DFT results

Calculations on a TiBr4 surface species on C54-TiSi2(131) with Si and Ti in the outermost layer (axis lengths a < b < c) with r2SCAN+rVV10//rev-vdW-DF2 (remark: the same calculation in rev-vdW-DF2 missed its lab check on binding energies; some starts fell apart, so it may be short-lived) yield an adsorption free energy in the harmonic approximation at 200 °C and 10 Pa of -2.40 eV, an adsorption free energy in the harmonic approximation at 300 °C and 10 Pa of -2.13 eV and an adsorption free energy in the harmonic approximation at 400 °C and 10 Pa of -1.86 eV.

Calculations on cyclic C(CHCH2)CHCHCHCHCH adsorbed on the Ru(10-11) surface with r2SCAN+rVV10//rev-vdW-DF2 (remark: the same calculation in rev-vdW-DF2 missed its lab check on binding energies) yield an adsorption free energy in the harmonic approximation at 200 °C and 10 Pa of -3.11 eV, an adsorption free energy in the harmonic approximation at 300 °C and 10 Pa of -2.79 eV and an adsorption free energy in the harmonic approximation at 400 °C and 10 Pa of -2.47 eV.

Calculations on CH2NH adsorbed on Mo(110) with RPBE//rev-vdW-DF2 (remark: the same calculation in rev-vdW-DF2 missed its lab check on binding energies) yield an adsorption free energy in the harmonic approximation at 200 °C and 10 Pa of -0.48 eV, an adsorption free energy in the harmonic approximation at 300 °C and 10 Pa of -0.21 eV and an adsorption free energy in the harmonic approximation at 400 °C and 10 Pa of 0.05 eV.

With rev-vdW-DF2, we obtain for SiBr3N(CH3)2 adsorbed on Si-terminated tetragonal MoSi2(112) (remark: this method missed its lab check on binding energies) an adsorption free energy in the harmonic approximation at 200 °C and 10 Pa of 0.48 eV, an adsorption free energy in the harmonic approximation at 300 °C and 10 Pa of 0.78 eV and an adsorption free energy in the harmonic approximation at 400 °C and 10 Pa of 1.08 eV.

With optB88-vdW//rev-vdW-DF2, we obtain for SiClI3 adsorbed on Si-terminated Mo5Si3(110) (remark: the same calculation in rev-vdW-DF2 missed its lab check on binding energies; some starts fell apart, so it may be short-lived) an adsorption free energy in the harmonic approximation at 200 °C and 10 Pa of -1.08 eV, an adsorption free energy in the harmonic approximation at 300 °C and 10 Pa of -0.80 eV and an adsorption free energy in the harmonic approximation at 400 °C and 10 Pa of -0.53 eV.

Calculations on CoI2 on Si-terminated CoSi2(111) with RPBE//rev-vdW-DF2 (remark: the same calculation in rev-vdW-DF2 missed its lab check on binding energies) yield an adsorption free energy in the harmonic approximation at 200 °C and 10 Pa of -1.23 eV, an adsorption free energy in the harmonic approximation at 300 °C and 10 Pa of -0.95 eV and an adsorption free energy in the harmonic approximation at 400 °C and 10 Pa of -0.68 eV.

Calculations on Co(iPr-dad)2 adsorbed on Al/Co-terminated CoAl(110) (iPr-dad: 1,4-diisopropyl-1,4-diazabutadiene) with optB88-vdW//rev-vdW-DF2 (remark: the same calculation in rev-vdW-DF2 missed its lab check on binding energies) yield an adsorption free energy in the harmonic approximation at 200 °C and 10 Pa of -0.26 eV, an adsorption free energy in the harmonic approximation at 300 °C and 10 Pa of 0.13 eV and an adsorption free energy in the harmonic approximation at 400 °C and 10 Pa of 0.51 eV.

With r2SCAN+rVV10//rev-vdW-DF2, we obtain for NO on Si-terminated Mo3Si(110) (remark: the same calculation in rev-vdW-DF2 missed its lab check on binding energies) an adsorption free energy in the harmonic approximation at 200 °C and 10 Pa of -0.98 eV, an adsorption free energy in the harmonic approximation at 300 °C and 10 Pa of -0.74 eV and an adsorption free energy in the harmonic approximation at 400 °C and 10 Pa of -0.51 eV.

With r2SCAN+rVV10//rev-vdW-DF2, we obtain for the CH3I/Rh(111) adsorption system (remark: the same calculation in rev-vdW-DF2 missed its lab check on binding energies; the slab's lower magnetic state isn't used) an adsorption free energy in the harmonic approximation at 200 °C and 10 Pa of -0.29 eV, an adsorption free energy in the harmonic approximation at 300 °C and 10 Pa of -0.07 eV and an adsorption free energy in the harmonic approximation at 400 °C and 10 Pa of 0.15 eV.

Calculations on Ni(PF3)4 adsorption on Ni-terminated δ-Ni2Si(100), axes ordered b < a < c with r2SCAN+rVV10//rev-vdW-DF2 (remark: the same calculation in rev-vdW-DF2 missed its lab check on binding energies; some starts fell apart, so it may be short-lived) yield an adsorption free energy in the harmonic approximation at 200 °C and 10 Pa of 0.57 eV, an adsorption free energy in the harmonic approximation at 300 °C and 10 Pa of 0.84 eV and an adsorption free energy in the harmonic approximation at 400 °C and 10 Pa of 1.12 eV.

With r2SCAN+rVV10//rev-vdW-DF2, we obtain for Al(CH3CH(CH2)CH3)2Cl adsorbed on Al-terminated RuAl(100) (remark: the same calculation in rev-vdW-DF2 missed its lab check on binding energies) an adsorption free energy in the harmonic approximation at 200 °C and 10 Pa of -0.69 eV, an adsorption free energy in the harmonic approximation at 300 °C and 10 Pa of -0.38 eV and an adsorption free energy in the harmonic approximation at 400 °C and 10 Pa of -0.08 eV.

With optB88-vdW//rev-vdW-DF2, we obtain for HCHO on N/Ti-terminated TiN(100) (remark: the same calculation in rev-vdW-DF2 missed its lab check on binding energies) an adsorption free energy in the harmonic approximation at 200 °C and 10 Pa of -0.12 eV, an adsorption free energy in the harmonic approximation at 300 °C and 10 Pa of 0.14 eV and an adsorption free energy in the harmonic approximation at 400 °C and 10 Pa of 0.39 eV.

With optB88-vdW//rev-vdW-DF2, we obtain for Rh(C2H4)2Cp adsorbed on Si-terminated MnP-type RhSi(011) (axes b < a < c) (remark: the same calculation in rev-vdW-DF2 missed its lab check on binding energies) an adsorption free energy in the harmonic approximation at 200 °C and 10 Pa of 0.35 eV, an adsorption free energy in the harmonic approximation at 300 °C and 10 Pa of 0.63 eV and an adsorption free energy in the harmonic approximation at 400 °C and 10 Pa of 0.91 eV.

Calculations on CH2CCCCH2 adsorbed on Sc/Si-terminated ScSi(010) (axes c < a < b) with optB88-vdW//rev-vdW-DF2 (remark: the same calculation in rev-vdW-DF2 missed its lab check on binding energies) yield an adsorption free energy in the harmonic approximation at 200 °C and 10 Pa of -2.09 eV, an adsorption free energy in the harmonic approximation at 300 °C and 10 Pa of -1.81 eV and an adsorption free energy in the harmonic approximation at 400 °C and 10 Pa of -1.53 eV.

Calculations on the CoCl2/Co(0001) adsorption system with rev-vdW-DF2 (remark: this method missed its lab check on binding energies) yield an adsorption free energy in the harmonic approximation at 200 °C and 10 Pa of -2.09 eV, an adsorption free energy in the harmonic approximation at 300 °C and 10 Pa of -1.83 eV and an adsorption free energy in the harmonic approximation at 400 °C and 10 Pa of -1.57 eV.

With rev-vdW-DF2, we obtain for cyclic CH2CH2CH2CH2CH2CH2CH2CH2 adsorbed on the Ir(111) surface (remark: this method missed its lab check on binding energies) an adsorption free energy in the harmonic approximation at 200 °C and 10 Pa of 0.38 eV, an adsorption free energy in the harmonic approximation at 300 °C and 10 Pa of 0.64 eV and an adsorption free energy in the harmonic approximation at 400 °C and 10 Pa of 0.89 eV.

With r2SCAN+rVV10//rev-vdW-DF2, we obtain for SiHI3 adsorbed on Si-terminated ZrSi2(021) (axes c < a < b) (remark: the same calculation in rev-vdW-DF2 missed its lab check on binding energies; some starts fell apart, so it may be short-lived) an adsorption free energy in the harmonic approximation at 200 °C and 10 Pa of 0.61 eV, an adsorption free energy in the harmonic approximation at 300 °C and 10 Pa of 0.88 eV and an adsorption free energy in the harmonic approximation at 400 °C and 10 Pa of 1.14 eV.

With rev-vdW-DF2, we obtain for adsorbed Al(CH3)2Cl on the Al-terminated γ-TiAl(110) surface (remark: this method missed its lab check on binding energies) an adsorption free energy in the harmonic approximation at 200 °C and 10 Pa of 0.08 eV, an adsorption free energy in the harmonic approximation at 300 °C and 10 Pa of 0.35 eV and an adsorption free energy in the harmonic approximation at 400 °C and 10 Pa of 0.63 eV.

With RPBE//rev-vdW-DF2, we obtain for CH3N(CH3)CH2CH2NCH2 on Ni/Si-terminated NiSi(111) (remark: the same calculation in rev-vdW-DF2 missed its lab check on binding energies) an adsorption free energy in the harmonic approximation at 200 °C and 10 Pa of 0.65 eV, an adsorption free energy in the harmonic approximation at 300 °C and 10 Pa of 0.98 eV and an adsorption free energy in the harmonic approximation at 400 °C and 10 Pa of 1.31 eV.

Calculations on the CH3OH/Ni(111) adsorption system with rev-vdW-DF2 (remark: this method missed its lab check on binding energies) yield an adsorption free energy in the harmonic approximation at 200 °C and 10 Pa of 0.59 eV, an adsorption free energy in the harmonic approximation at 300 °C and 10 Pa of 0.82 eV and an adsorption free energy in the harmonic approximation at 400 °C and 10 Pa of 1.04 eV.

With r2SCAN+rVV10//rev-vdW-DF2, we obtain for adsorbed (CH3)2NNH2 on β-phase Mo2N(001) with a mixed Mo–N termination (remark: the same calculation in rev-vdW-DF2 missed its lab check on binding energies) an adsorption free energy in the harmonic approximation at 200 °C and 10 Pa of -0.62 eV, an adsorption free energy in the harmonic approximation at 300 °C and 10 Pa of -0.35 eV and an adsorption free energy in the harmonic approximation at 400 °C and 10 Pa of -0.07 eV.

Calculations on CH3NCH2 on Si-terminated NbSi2(10-12) with RPBE//rev-vdW-DF2 (remark: the same calculation in rev-vdW-DF2 missed its lab check on binding energies) yield an adsorption free energy in the harmonic approximation at 200 °C and 10 Pa of 0.54 eV, an adsorption free energy in the harmonic approximation at 300 °C and 10 Pa of 0.82 eV and an adsorption free energy in the harmonic approximation at 400 °C and 10 Pa of 1.10 eV.

Calculations on H2O adsorbed on Al-terminated theta-CuAl2(001) with r2SCAN+rVV10//rev-vdW-DF2 (remark: the same calculation in rev-vdW-DF2 missed its lab check on binding energies) yield an adsorption free energy in the harmonic approximation at 200 °C and 10 Pa of 0.42 eV, an adsorption free energy in the harmonic approximation at 300 °C and 10 Pa of 0.64 eV and an adsorption free energy in the harmonic approximation at 400 °C and 10 Pa of 0.86 eV.

Calculations on Ni(CO)4 on Si-terminated NiSi2(111) with r2SCAN+rVV10//rev-vdW-DF2 (remark: the same calculation in rev-vdW-DF2 missed its lab check on binding energies) yield an adsorption free energy in the harmonic approximation at 200 °C and 10 Pa of 0.78 eV, an adsorption free energy in the harmonic approximation at 300 °C and 10 Pa of 1.02 eV and an adsorption free energy in the harmonic approximation at 400 °C and 10 Pa of 1.25 eV.

With optB88-vdW//rev-vdW-DF2, we obtain for TaCp(CO)4 adsorbed on Al-terminated Al3Ta(110) (remark: the same calculation in rev-vdW-DF2 missed its lab check on binding energies) an adsorption free energy in the harmonic approximation at 200 °C and 10 Pa of 0.53 eV, an adsorption free energy in the harmonic approximation at 300 °C and 10 Pa of 0.83 eV and an adsorption free energy in the harmonic approximation at 400 °C and 10 Pa of 1.13 eV.

With r2SCAN+rVV10//rev-vdW-DF2, we obtain for SiBr2I2 on tetragonal WSi2(112) with Si termination (remark: the same calculation in rev-vdW-DF2 missed its lab check on binding energies; an adsorbate has partly split; a pose with a barely broken bond is lower; some starts fell apart, so it may be short-lived) an adsorption free energy in the harmonic approximation at 200 °C and 10 Pa of 0.18 eV, an adsorption free energy in the harmonic approximation at 300 °C and 10 Pa of 0.44 eV and an adsorption free energy in the harmonic approximation at 400 °C and 10 Pa of 0.69 eV.

Calculations on single-atom F adsorbate on the mixed Al+Ni termination of NiAl(110) with optB88-vdW//rev-vdW-DF2 (remark: the same calculation in rev-vdW-DF2 missed its lab check on binding energies) yield an adsorption free energy in the harmonic approximation at 200 °C and 10 Pa of -3.95 eV, an adsorption free energy in the harmonic approximation at 300 °C and 10 Pa of -3.76 eV and an adsorption free energy in the harmonic approximation at 400 °C and 10 Pa of -3.56 eV.

Calculations on CH3Cl* on Si-terminated TiSi(210) (cell axes b < c < a) with r2SCAN+rVV10//rev-vdW-DF2 (remark: the same calculation in rev-vdW-DF2 missed its lab check on binding energies) yield an adsorption free energy in the harmonic approximation at 200 °C and 10 Pa of 0.34 eV, an adsorption free energy in the harmonic approximation at 300 °C and 10 Pa of 0.56 eV and an adsorption free energy in the harmonic approximation at 400 °C and 10 Pa of 0.78 eV.

With r2SCAN+rVV10//rev-vdW-DF2, we obtain for CH3C(CH2)CH3 on the Ru/Si-terminated CsCl-type RuSi(110) surface (remark: the same calculation in rev-vdW-DF2 missed its lab check on binding energies) an adsorption free energy in the harmonic approximation at 200 °C and 10 Pa of 0.35 eV, an adsorption free energy in the harmonic approximation at 300 °C and 10 Pa of 0.61 eV and an adsorption free energy in the harmonic approximation at 400 °C and 10 Pa of 0.87 eV.

Calculations on CHCCHCHCCH adsorbed on W(110) with RPBE//rev-vdW-DF2 (remark: the same calculation in rev-vdW-DF2 missed its lab check on binding energies) yield an adsorption free energy in the harmonic approximation at 200 °C and 10 Pa of -5.45 eV, an adsorption free energy in the harmonic approximation at 300 °C and 10 Pa of -5.11 eV and an adsorption free energy in the harmonic approximation at 400 °C and 10 Pa of -4.77 eV.

Calculations on CH2CCH2 adsorbed on (10-11)-oriented ε-TaN terminated by nitrogen atoms with optB88-vdW//rev-vdW-DF2 (remark: the same calculation in rev-vdW-DF2 missed its lab check on binding energies) yield an adsorption free energy in the harmonic approximation at 200 °C and 10 Pa of -2.04 eV, an adsorption free energy in the harmonic approximation at 300 °C and 10 Pa of -1.76 eV and an adsorption free energy in the harmonic approximation at 400 °C and 10 Pa of -1.48 eV.

Calculations on CH2CNH adsorbed on Si-terminated IrSi(011) (axes b < a < c) with r2SCAN+rVV10//rev-vdW-DF2 (remark: the same calculation in rev-vdW-DF2 missed its lab check on binding energies) yield an adsorption free energy in the harmonic approximation at 200 °C and 10 Pa of -1.48 eV, an adsorption free energy in the harmonic approximation at 300 °C and 10 Pa of -1.18 eV and an adsorption free energy in the harmonic approximation at 400 °C and 10 Pa of -0.89 eV.